Computed values

crystal & symmetry & method & result & experiment \\
\hline
BiSr4SbBr2 & P2/m, no. 10 & r²SCAN+rVV10 shifted to the HSE06 gap & refractive index in the long-wavelength limit 2.52; high-frequency dielectric constant 6.37; optical constant n at 589 nm 3.04; long-wavelength refractive-index anisotropy 0.035; birefringence at 589 nm 0.153; direct optical absorption onset E_onset at 1 μm⁻¹ 1.43 eV & - \\
Ta3Zn2Bi3O14 & R-3m, no. 166 & r²SCAN shifted to the HSE06 gap with spin–orbit coupling & refractive index in the long-wavelength limit 2.41; high-frequency dielectric constant 5.82; optical constant n at 589 nm 2.54; long-wavelength refractive-index anisotropy 0.084; birefringence at 589 nm 0.109; Abbe number V_d 14 & - \\
SiC (silicon carbide) & P63mc, no. 186 & r²SCAN shifted to the HSE06 gap & refractive index in the long-wavelength limit 2.50; high-frequency dielectric constant 6.25; optical constant n at 589 nm 2.57; long-wavelength refractive-index anisotropy 0.036; birefringence at 589 nm 0.043; Abbe number V_d 31 & SiC (phase not stated): size of the birefringence 0.043 (single crystal, at 589 nm); SiC (wurtzite, P63mc): refractive index 2.654; SiC (α): electronic permittivity 6.7 (from n squared) \\
Mn2Cs3Cl7 & I4/mmm, no. 139 & r²SCAN+U+rVV10 shifted to the HSE06 gap & refractive index in the long-wavelength limit 1.74; high-frequency dielectric constant 3.01; optical constant n at 589 nm 1.76; long-wavelength refractive-index anisotropy 0.001; birefringence at 589 nm 0.002; Abbe number V_d 41 & - \\
BeHgSe2 & I-42d, no. 122 & r²SCAN shifted to the HSE06 gap & refractive index in the long-wavelength limit 2.73; high-frequency dielectric constant 7.48; optical constant n at 589 nm 3.12; long-wavelength refractive-index anisotropy 0.175; birefringence at 589 nm 0.274; direct optical absorption onset E_onset at 1 μm⁻¹ 1.97 eV & - \\
Sr2PaS4 & Pbam & r²SCAN+rVV10 shifted to the HSE06 gap & refractive index in the long-wavelength limit 2.18; high-frequency dielectric constant 4.76; optical constant n at 589 nm 2.30; long-wavelength refractive-index anisotropy 0.037; birefringence at 589 nm 0.038; direct optical absorption onset E_onset at 1 μm⁻¹ 2.25 eV & - \\
Na2Al2O7B2 & Cc, no. 9 & r²SCAN shifted to the HSE06 gap & refractive index in the long-wavelength limit 1.54; high-frequency dielectric constant 2.36; optical constant n at 589 nm 1.55; long-wavelength refractive-index anisotropy 0.053; birefringence at 589 nm 0.055; Abbe number V_d 71 & - \\
BaZnOTe & Cmcm & r²SCAN+rVV10 shifted to the HSE06 gap & refractive index in the long-wavelength limit 2.42; high-frequency dielectric constant 5.84; optical constant n at 589 nm 2.57; long-wavelength refractive-index anisotropy 0.207; birefringence at 589 nm 0.288; direct optical absorption onset E_onset at 1 μm⁻¹ 2.81 eV & - \\
K2TlNpO5 & Immm & r²SCAN shifted to the HSE06 gap & refractive index in the long-wavelength limit 1.99; high-frequency dielectric constant 3.94; optical constant n at 589 nm 2.06; long-wavelength refractive-index anisotropy 0.051; birefringence at 589 nm 0.068; Abbe number V_d 17 & - \\
NiZn2SeO6 & C2/c, no. 15 & r²SCAN+U shifted to the HSE06 gap & refractive index in the long-wavelength limit 2.00; high-frequency dielectric constant 4.00; optical constant n at 589 nm 2.05; long-wavelength refractive-index anisotropy 0.042; birefringence at 589 nm 0.040; direct optical absorption onset E_onset at 1 μm⁻¹ 3.40 eV & - \\
InCa2LiO4 & P2/m, no. 10 & r²SCAN shifted to the HSE06 gap & refractive index in the long-wavelength limit 1.89; high-frequency dielectric constant 3.55; optical constant n at 589 nm 1.92; long-wavelength refractive-index anisotropy 0.041; birefringence at 589 nm 0.045; Abbe number V_d 36 & - \\
NbHgI6 & C2/m, no. 12 & r²SCAN+rVV10 shifted to the HSE06 gap & refractive index in the long-wavelength limit 2.87; high-frequency dielectric constant 8.23; optical constant n at 589 nm 2.65; long-wavelength refractive-index anisotropy 0.601; birefringence at 589 nm 2.042; direct optical absorption onset E_onset at 1 μm⁻¹ 1.53 eV & - \\
Sn2UTl3S6 & C2/m, no. 12 & r²SCAN+rVV10 shifted to the HSE06 gap & refractive index in the long-wavelength limit 3.08; high-frequency dielectric constant 9.50; optical constant n at 589 nm 3.63; long-wavelength refractive-index anisotropy 0.156; birefringence at 589 nm 0.226; direct optical absorption onset E_onset at 1 μm⁻¹ 1.84 eV & - \\
UPr3O6Cl3 & P63/m, no. 176 & r²SCAN shifted to the HSE06 gap & refractive index in the long-wavelength limit 2.10; high-frequency dielectric constant 4.40; optical constant n at 589 nm 2.16; long-wavelength refractive-index anisotropy 0.039; birefringence at 589 nm 0.045; Abbe number V_d 24 & - \\
K2HfF6 (potassium fluorohafnate) & Fm-3m, no. 225 & r²SCAN shifted to the HSE06 gap & refractive index in the long-wavelength limit 1.43; high-frequency dielectric constant 2.06; optical constant n at 589 nm 1.44; Abbe number V_d 92; direct optical absorption onset E_onset at 1 μm⁻¹ 9.42 eV; calculated offset of the absorption onset above the band gap 0.10 eV & K2HfF6 (monoclinic, C2/c): refractive index 1.461 (single crystal, greatest principal value) \\
Mn2Ca11N10 & Cm, no. 8 & r²SCAN shifted to the HSE06 gap & refractive index in the long-wavelength limit 2.29; high-frequency dielectric constant 5.26; optical constant n at 589 nm 2.33; long-wavelength refractive-index anisotropy 0.164; birefringence at 589 nm 0.118; direct optical absorption onset E_onset at 1 μm⁻¹ 1.54 eV & - \\